Calculations on Nb2CoAu in P4/mmm with r2SCAN meta-GGA yield a Co spin moment magnitude (with SOC) of 1.53 μB. With r2SCAN meta-GGA, we obtain for La$_{2}$Cu$_{3}$Zn$_{2}$ in Cmcm a ρλ product along the least favorable axis of 19.9 ×10⁻¹⁶ Ω m². With r2SCAN meta-GGA, we obtain for Ba$_{2}$Au$_{3}$InSn$_{4}$ in P-4m2 a density of electronic states at ε$_{F}$ of 0.35 per eV per atom. With r²SCAN+U, we obtain for La$_{2}$NiAlO$_{6}$ in C2/m a calculated direct band gap deformation potential ∂E$_{g}$,dir/∂ln V of 0.18 eV, a d ln μ/d ln V of the magnetic moment μ of 1.68 and a B of 172 GPa. With r²SCAN+rVV10, we obtain for Ba$_{2}$SiP$_{2}$ in P2$_{1}$/c a mean Bader effective charge Q$_{B}$ of Ba of 1.33 e, a mean Bader effective charge Q$_{B}$ of Si of 0.84 e and a mean Bader effective charge Q$_{B}$ of P of -1.74 e. Calculations on Ga$_{2}$TiO$_{5}$ in P2$_{1}$ with r2SCAN meta-GGA yield an oxygen 2p occupation number per atom of 4.9 and an occupied O 2p band center relative to the valence band maximum of -2.20 eV. Calculations on Ba$_{2}$MgReN$_{4}$ in P2$_{1}$/m with r2SCAN meta-GGA yield a barium 5p occupation number per atom of 5.8, a centre of gravity of the occupied Ba 5p states with respect to the Fermi energy of -14.37 eV, a rhenium 5d occupation number per atom of 4.4, a centre of gravity of the occupied Re 5d states with respect to the Fermi energy of -6.58 eV, a nitrogen 2p occupation number per atom of 4.4 and a centre of gravity of the occupied N 2p states with respect to the Fermi energy of -4.93 eV. With r2SCAN meta-GGA, we obtain for ordered Zr$_{0.25}$Ti$_{0.75}$Fe in P4/mmm an interband imaginary permittivity ε″ at 0.5 eV of 38, an interband imaginary permittivity ε″ at 0.75 eV of 29, an interband imaginary permittivity ε″ at 1 eV of 21, an interband imaginary permittivity ε″ at 1.25 eV of 20, an interband imaginary permittivity ε″ at 1.5 eV of 19 and an interband imaginary permittivity ε″ at 2 eV of 18. Calculations on Gd$_{6}$FeBi$_{2}$ in P-62m with r²SCAN+rVV10 yield a Gd spin moment magnitude (with SOC) of 7.44 μB, a Fe spin moment magnitude (with SOC) of 2.77 μB and a total spin moment (SOC included) of 45.97 μB per formula unit. Calculations on Ru-99 Mossbauer data on ScRuGa$_{5}$ in P4/mmm with r2SCAN meta-GGA yield a Ru isomer shift relative to Ru metal of -0.35 mm/s, a quadrupole coupling eQV_zz at the Ru site of 0.07 mm/s, a principal component of the electric field gradient at the ruthenium site of 0.96 ×10²¹ V/m² and a (V$_{xx}$ − V$_{yy}$)/V$_{zz}$ at the Ru site of 0.00. With r2SCAN meta-GGA, we obtain for Y6SnSe2S3 in C2/m an interband imaginary permittivity ε″ at 3 eV of 6.1 and an interband imaginary permittivity ε″ at 5 eV of 5.1. Calculations on CdCrPa$_{2}$O$_{8}$ in I-4 with r2SCAN meta-GGA yield a volume of 12.6 Å3/atom. With r2SCAN meta-GGA, we obtain for Tm4Rh7Ge6 in Im-3m a volume-normalized absorption cross section of a small nanosphere in water (400–700 nm) of 13 μm²/μm³ and a volume-normalized absorption cross section of a small nanosphere in water (700–1350 nm) of 4.1 μm²/μm³. With r²SCAN + SOC, we obtain for C$_{8}$H$_{7}$N$_{3}$OS in P2$_{1}$/c a spin-splitting energy ΔE (VB) of 0.00 meV, a linear-in-k valence-band spin-splitting parameter of 0.00 eV Å, a spin splitting of the conduction band of 0.00 meV and a spin-splitting parameter α of the conduction band of 0.00 eV Å. Calculations on Cs$_{3}$UPu$_{2}$Se$_{6}$ in C2/m with r²SCAN+rVV10 yield an average Bader volume of Cs of 38.0 Å^3, an average Bader volume of U of 22.7 Å^3, an average Bader volume of Pu of 22.4 Å^3 and an average Bader volume of Se of 37.3 Å^3. Calculations on SrAg in Pnma with r2SCAN meta-GGA yield an intraband plasma frequency of 3.46 eV, an rms Fermi velocity ⟨v_F²⟩^(1/2) of 5.19 ×10⁵ m/s, a product of resistivity and mean free path of 22.5 ×10⁻¹⁶ Ω m², a smallest principal plasma frequency of 2.90 eV, a plasma frequency along the direction where it is highest of 3.85 eV and a ρ × λ (best axis) of 18.4 ×10⁻¹⁶ Ω m². Calculations on La$_{2}$Ir$_{3}$Si in R-3m with r2SCAN meta-GGA yield a silicon 3p occupation number per atom of 2.8 and a centre of gravity of the occupied Si 3p states with respect to the Fermi energy of -3.99 eV. Calculations on DyFe4Al8 in I4/mmm with r2SCAN meta-GGA yield an incompressibility of 119 GPa. Calculations on Pd$_{13}$P$_{2}$ in P-1 with r2SCAN meta-GGA yield a ΔE$_{f}$ of -0.27 eV atom⁻¹. With r²SCAN shifted to the HSE06 gap, we obtain for rubidium triborate (RbB$_{3}$O$_{5}$) in P2$_{1}$2$_{1}$2$_{1}$ a refractive index in the long-wavelength limit of 1.54, an optical dielectric constant of 2.38, a real refractive index (589 nm) of 1.55, a long-wavelength birefringence of 0.040, a birefringence Δn at 589 nm of 0.041 and an Abbe coefficient of 84. Calculations on CuSbS2 in C2/c with r2SCAN meta-GGA yield an electron DOS mass m$_{de}$ of 1.5 mₑ, a conduction-band effective DOS at 300 K of 4.6e+19 cm^-3, an energy separation between the two lowest conduction bands of 0.11 eV, a m$_{h}$* of 2.0 mₑ, a hole density-of-states effective mass of 5.9 mₑ and a valence band effective density of states N$_{v}$ at 300 K of 3.6e+20 cm^-3. With r2SCAN meta-GGA, we obtain for Y$_{3}$InB in Pm-3m an interband imaginary permittivity ε″ at 3 eV of 14 and an interband imaginary permittivity ε″ at 5 eV of 6.4. Calculations on RuSbAs in Pmn2$_{1}$ with r2SCAN meta-GGA yield an electron effective mass m$_{e}$* along the b direction of 0.51 mₑ, an electron effective mass along [100] of 0.75 mₑ and an electron effective mass along c of 2.0 mₑ. Calculations on CoCu$_2$SeO$_6$ in P-1, triclinic with r²SCAN+U yield a magnetic moment per atom of 0.00 μB per atom.